Computed values

Calculations on Ag<sub>2</sub>Au<sub>6</sub>Mn in C2/m, monoclinic with PET-OMat-S (machine-learned potential) yield a formation energy of -0.1 eV per atom.